Simulation summary

Calculations on La2MgNiO5 [P-6m2] with r2SCAN+U yield a mean atomic volume of 16.5 Å^3/atom.
With r2SCAN+U, we obtain for triclinic Cu2ZnNiO5 [#1] a largest site-resolved magnetic moment of 1.62 μB, a μ_0M_s of 0.00 T and an energy by which FM order is favored over the best competing order of -9 meV per magnetic atom.
With DFT-r2SCAN, we obtain for monoclinic Mn3Fe6Ir3Ga4 [#8] a shear modulus μ of 67 GPa and a Young's modulus E of 177 GPa.
With DFT-r2SCAN, we obtain for monoclinic LuCoC [#14] a magnetization M of 0.00 μB/atom.
Calculations on alpha-copper indium selenide with r2SCAN+rVV10 yield a formation energy of -0.54 eV/atom. Measurements on it find a formation enthalpy of -200 kJ/mol.
With r2SCAN+rVV10, we obtain for orthorhombic Mg4BAsSe4 [#29] (NM calculation) a mean atomic volume of 19.6 Å^3/atom.
With r2SCAN+rVV10, we obtain for cubic Rb2PbLa6SnTe6 [#225] a formation energy of -1.50 eV/atom.
With r2SCAN+U, we obtain for monoclinic ferrous orthotitanate [#12] a largest site-resolved magnetic moment of 3.48 μB, a μ_0M_s of 1.20 T and an energy by which FM order is favored over the best competing order of 1 meV per magnetic atom. When Fe2TiO4 (phase not stated) is measured, the ordered moment is 4.2 μB (for Fe, 4.2 K). When Fe2TiO4 (ulvöspinel, Fd-3m) is measured, the saturation moment per atom is 0.029 μB (in a saturating field, approximate; weak net moment of a nominal antiferromagnet).
Calculations on trigonal BaTaAg [#164] with DFT-r2SCAN (remark: the magnetic order is undecided) yield a magnetization M of 0.01 μB/atom.
With DFT-r2SCAN, we obtain for Heusler Pd2MnIn(110) surface a workfunction of 4.43 eV.
Calculations on ScHfTi2CoPd11 [Amm2] with DFT-r2SCAN (remark: the magnetic order is undecided) yield a largest site-resolved magnetic moment of 1.79 μB, a μ_0M_s of 0.07 T, an absolute DOS spin polarization at E_F of 56 % and an energy by which FM order is favored over the best competing order of 1 meV per magnetic atom.
Calculations on hexagonal cobaltous oxide with r2SCAN+U yield a stabilisation energy of spiral magnetic order with respect to the lowest-energy collinear order of 0.7 meV per magnetic atom and a canting angle from collinear alignment of the spin spiral's closest spins that rotate relative to each other of 69 °.
With r2SCAN+rVV10, we obtain for triclinic Cu3SnO5 [#1] a mean atomic volume of 10.7 Å^3/atom.
Calculations on cubic Hf2C [#227] with DFT-r2SCAN yield a formation energy of -0.77 eV/atom.
With DFT-r2SCAN, we obtain for monoclinic TaMoC(100) surface [#12] a workfunction of 4.68 eV.
Calculations on SbSeI [Pnma] with DFT-HSE06 yield a calculated smallest direct gap of 2.05 eV.
Calculations on TlCoO2 [Cmc21] with DFT-HSE06 yield a calculated bandgap energy of 2.40 eV.
Calculations on orthorhombic vanadium(IV) oxide [#29] with DFT-HSE06 yield a magnetization M of 0.33 μB/atom.
With DFT-r2SCAN, we obtain for trigonal CoGe7 [#164] a crystallographic density D_x of 5.99 g/cm^3, an E_compound − E_competing phases of 90 meV/atom, an E_coh per atom of 3.92 eV/atom and a total DOS at the Fermi energy of 0.28 per eV per atom.
Calculations on Mo2B2O9 [P21/c] with DFT-r2SCAN yield a mean atomic volume of 12.7 Å^3/atom.
With r2SCAN+U, we obtain for monoclinic trititanium pentaoxide [#8] a largest site-resolved magnetic moment of 0.65 μB, a μ_0M_s of 0.00 T and an energy by which FM order is favored over the best competing order of -8 meV per magnetic atom.
Calculations on tetragonal CuPdO2 [#141] with r2SCAN+U yield an E(lowest non-altermagnetic order) − E(lowest altermagnetic order) of -3.4 meV per magnetic atom.
Calculations on monoclinic V8GaC4(20-3) surface [#12] with DFT-r2SCAN yield a surface formation energy of 2.42 J/m2.
Calculations on orthorhombic La2Zn2BN3 [#71] with DFT-r2SCAN yield a mean atomic volume of 16.2 Å^3/atom.